Computed values

vanadium disilicide (P6222, hexagonal), B-for-Si substitution (B_Si) by DFT-r2SCAN (remark: not checked against measurements) → ΔE_f relative to the most stable B site (Si-rich limit set by E_f = 0 for a native defect) 1.43 eV